First-principles data

* Sr2Bi2HfTa2O12 (space group Pc): r2SCAN+rVV10 magnetic moment per atom 0.0 μB/atom
* rhombohedral MnRu<sub>15</sub>ZnGe<sub>15</sub> (space group No. 146): r2SCANh magnetic moment per atom 0.1 μB/atom
* monoclinic LiNbO<sub>2</sub>F<sub>2</sub> (space group No. 14): r2SCAN+rVV10 magnetic moment per atom 0.0 μB/atom
* orthorhombic HgBe<sub>4</sub>Te<sub>5</sub> (space group No. 21): r2SCAN+rVV10 magnetic moment per atom 0.0 μB/atom
* trigonal CsSc<sub>3</sub>Te<sub>4</sub> (space group No. 164): r2SCAN+rVV10 magnetic moment per atom 0.0 μB/atom
* Sc4Te4Se (space group I4/m): r2SCAN meta-GGA magnetic moment per atom 0.0 μB/atom
* orthorhombic Co<sub>2</sub>Ge (space group No. 63): r2SCAN meta-GGA magnetic moment per atom 0.9 μB/atom
* Sr23LaPaTe7O48 (space group P-1): r2SCANh magnetic moment per atom 0.0 μB/atom
* monoclinic BiMg<sub>16</sub>Si<sub>7</sub>O<sub>31</sub>F (space group No. 8): r2SCAN0 magnetic moment per atom 0.0 μB/atom
* apatite-type Sr<sub>5</sub>(PO<sub>4</sub>)<sub>3</sub>Cl: r2SCAN meta-GGA magnetic moment per atom 0.0 μB/atom
* monoclinic BaSiP<sub>2</sub> (space group No. 15): r2SCAN meta-GGA magnetic moment per atom 0.0 μB/atom
* trigonal GaTa<sub>4</sub>Se<sub>9</sub> (space group No. 156): r2SCAN+D4 magnetic moment per atom 0.0 μB/atom
* tetragonal CuZn<sub>2</sub>GaTe<sub>4</sub> (space group No. 82): r2SCAN meta-GGA magnetic moment per atom 0.0 μB/atom
* monoclinic Cr<sub>12</sub>Ge<sub>6</sub>O<sub>27</sub>Cl<sub>4</sub>F<sub>2</sub> (space group No. 5): r2SCAN+U+rVV10 magnetic moment per atom 0.0 μB/atom
* monoclinic Na<sub>3</sub>Ti<sub>6</sub>O<sub>14</sub> (space group No. 6): r2SCAN meta-GGA (remark: the magnetic order is undecided) magnetic moment per atom 0.0 μB/atom
* hexagonal GeS<sub>2</sub> (space group No. 186): vdW-DF-cx magnetic moment per atom 0.0 μB/atom
* tetragonal Pd<sub>3</sub>Pt<sub>5</sub>Au<sub>4</sub> (space group No. 123): r2SCAN meta-GGA (remark: the magnetic order is undecided) magnetic moment per atom 0.2 μB/atom
* beta-Li<sub>3</sub>N: r2SCAN meta-GGA magnetic moment per atom 0.0 μB/atom
* orthorhombic KLiBa<sub>2</sub>B<sub>12</sub>Se<sub>2</sub> (space group No. 20): r2SCAN meta-GGA magnetic moment per atom 0.0 μB/atom
* monoclinic CeSc<sub>8</sub>Ge<sub>2</sub>S<sub>8</sub> (space group No. 10): r2SCAN meta-GGA (remark: the magnetic order is undecided) magnetic moment per atom 0.1 μB/atom
* rhombohedral Pb<sub>5</sub>Ru<sub>8</sub>O<sub>26</sub> (space group No. 166): r2SCAN meta-GGA magnetic moment per atom 0.0 μB/atom
* trigonal SrGe<sub>3</sub>SiO<sub>9</sub> (space group No. 143): HSE06 hybrid DFT magnetic moment per atom 0.0 μB/atom
* monoclinic Y<sub>8</sub>O<sub>10</sub>(O<sub>2</sub>)F<sub>2</sub> (space group No. 8): r2SCAN meta-GGA magnetic moment per atom 0.0 μB/atom
* rhombohedral BaTe (space group No. 166): r2SCAN+rVV10 magnetic moment per atom 0.0 μB/atom